CdZnO2 [Cm] / MACE-MPA-0 (machine-learned potential) / volume 14.5 Å³/atom